{"compound": "bare (111)-oriented rhodium surface", "system": "ordered monolayer of the phosphonic acid C8H19O3P (R-PO(OH)2 → RPO3* + H2, R = octyl), grafting density 4.02 molecules/nm², 1 per simulation cell", "method": "rev-vdW-DF2", "remark": "this kind of calculation missed its lab check; such tilts were far too large", "tilt of the tails from the surface normal [degrees]": 44}
{"compound": "bare (111)-oriented nickel surface", "system": "ordered monolayer of the phosphonic acid C8H19O3P (R-PO(OH)2 → RPO3* + H2, R = octyl), grafting density 3.21 molecules/nm², 1 per simulation cell", "method": "rev-vdW-DF2", "remark": "this kind of calculation missed its lab check; such tilts were far too large", "tilt of the tails from the surface normal [degrees]": 57}
{"compound": "bare Ag(111)", "system": "ordered monolayer of the alcohol C4H10O (R-OH → RO* + ½ H2, R = butyl), 4.63 molecules per nm², 1 per cell", "method": "rev-vdW-DF2", "remark": "this kind of calculation missed its lab check; such tilts were far too large", "tilt of the tails from the surface normal [degrees]": 42}
{"compound": "pristine (10-10) face of AlN", "system": "ordered monolayer of the thiol C12H23F3S (R-SH → RS* + H*, R = 12,12,12-trifluorododecyl, H* on a surface anion), grafting density 3.24 molecules/nm², 1 per simulation cell", "method": "rev-vdW-DF2", "remark": "this kind of calculation missed its lab check; such tilts were far too large", "tilt of the tails from the surface normal [degrees]": 52}